First-principles data

Calculations on zinc incorporated on the aluminum sublattice (Zn(Al)) in Al1 Ti2 (I4/mmm, No. 139) (1/9 substitution) with r²SCAN yield a N(E) within ~0.4 eV of EF of 0.737 states/eV per atom.
With HSE06, we obtain for W substituting for Cr in VCr2Mn3 (P4/mmm) (1 in 8) a N(E) within ~0.4 eV of EF of 0.781 states/eV per atom.
With optB88-vdW, we obtain for selenium incorporated on the sulfur sublattice (Se(S)) in 2H-niobium(IV) sulfide (P6₃/mmc, No. 194) (1/16 substitution) (remark: doubtful: the cells may differ in a second way, such as a distortion that only some of them made, so their differences needn't come from the stated change) a N(E) within ~0.4 eV of EF of 0.666 states/eV per atom.
Calculations on a neutral magnesium antisite on the lanthanum site (Mg(La)) (site 1 of 5) in Al3 La12 Mg1 (P4/mmm, No. 123) (supercell of 32 atoms) with HSE06 yield a N(E) within ~0.4 eV of EF of 0.956 states/eV per atom.
Calculations on PtSeTe (C2/m) with rev-vdW-DF2 yield a N(E) within ~0.4 eV of EF of 0.367 states/eV per atom.
With r²SCAN, we obtain for Cu6 Mg1 Zn6 (P6/mmm, No. 191) (remark: doubtful) a N(E) within ~0.4 eV of EF of 0.286 states/eV per atom.
With HSE06, we obtain for bismuth incorporated on the zirconium sublattice (Bi(Zr)) in O1 Zr3 (R3̄c, No. 167) (1/24 substitution) a N(E) within ~0.4 eV of EF of 0.431 states/eV per atom.
Calculations on NiP₂ (nickel diphosphide) (Pnnm, No. 58) with r²SCAN+rVV10 yield a N(E) within ~0.4 eV of EF of 0.217 states/eV per atom.
With HSE06, we obtain for a neutral zinc antisite on the nickel site (Zn(Ni)) (site 2 of 2) in Ni6 Sn1 Zn1 (P6̄m2, No. 187) (supercell of 24 atoms) a N(E) within ~0.4 eV of EF of 0.325 states/eV per atom and a largest single-site spin moment (m_max) of 0.762 μ_B.
With r²SCAN, we obtain for a neutral platinum vacancy defect (Vac(Pt)) in Pt1 Si4 Ti1 Zr2 (Pm, No. 6) (supercell of 32 atoms) a N(E) within ~0.4 eV of EF of 0.472 states/eV per atom.
With LDA, we obtain for Cd1 Se3 Sn2 (I4/mmm, No. 139) a N(E) within ~0.4 eV of EF of 0.134 states/eV per atom.
Calculations on a neutral gallium vacancy defect (Vac(Ga)) (next to 6 Ga) in Ga5 Zn3 (R3̄m, No. 166) (supercell of 32 atoms) with r²SCAN yield a N(E) within ~0.4 eV of EF of 0.328 states/eV per atom.
With r²SCAN+D3(BJ)-ATM, we obtain for a neutral aluminum vacancy defect (Vac(Al)) in Ag2 Al1 Ba1 Se4 (I222, No. 23) (supercell of 32 atoms) a N(E) within ~0.4 eV of EF of 0.294 states/eV per atom.
Calculations on tantalum incorporated on the indium sublattice (Ta(In)) (7-fold site) in In7 Pd3 (Im3̄m, No. 229) (1/28 substitution) with HSE06 yield a N(E) within ~0.4 eV of EF of 0.239 states/eV per atom.
With optB88-vdW, we obtain for Sr3Au2Sn4 (C2/m) a N(E) within ~0.4 eV of EF of 0.414 states/eV per atom.
With r²SCAN+rVV10, we obtain for Zr substituting for Mn in D019 Mn3Ga (P63/mmc) (1 in 18) (remark: not the ground state) a N(E) within ~0.4 eV of EF of 0.789 states/eV per atom, a spin polarization near EF of -45.04 %, a total magnetic moment per cell of 56.35 μ_B and a largest single-site spin moment (m_max) of 3.634 μ_B.
With r²SCAN+D3(BJ), we obtain for aluminum incorporated on the silicon sublattice (Al(Si)) (site 4 of 5) in C6 Ge1 Si5 (Cm, No. 8) (x_Al = 10%) a N(E) within ~0.4 eV of EF of 0.043 states/eV per atom.
With PBEsol, we obtain for a neutral niobium vacancy defect (Vac(Nb)) (next to 2 Nb and 6 Ta) in ordered Ta₀.₈₁₂₅Nb₀.₁₈₇₅ (Amm2, No. 38) (supercell of 32 atoms) (remark: doubtful) a N(E) within ~0.4 eV of EF of 1.224 states/eV per atom.
Calculations on Pb substituting for As in BaLaNi2As2 (P-3m1) (1 in 8) with r²SCAN yield a N(E) within ~0.4 eV of EF of 0.684 states/eV per atom.
Calculations on antimony incorporated on the tellurium sublattice (Sb(Te)) (site 4 of 5) in Hf1 Se1 Te1 (Cm, No. 8) (1/10 substitution) with rVV10 yield a N(E) within ~0.4 eV of EF of 0.242 states/eV per atom.
Calculations on Au9 Mg2 (P1̄, No. 2) with HSE12s yield a N(E) within ~0.4 eV of EF of 0.232 states/eV per atom.
Calculations on ZrNbMn4 (F-43m) with r²SCAN yield a N(E) within ~0.4 eV of EF of 0.870 states/eV per atom, a spin polarization near EF of 23.19 % and a largest single-site spin moment (m_max) of 2.019 μ_B.
With r²SCAN+SOC, we obtain for Ga4 In1 Rh1 Y1 (P4/mmm, No. 123) a N(E) within ~0.4 eV of EF of 0.277 states/eV per atom.
Calculations on a neutral germanium antisite on the silver site (Ge(Ag)) (site 2 of 2) in Ag3 Ge1 Pd12 (P4/mmm, No. 123) (supercell of 32 atoms) with PBEsol yield a N(E) within ~0.4 eV of EF of 0.827 states/eV per atom.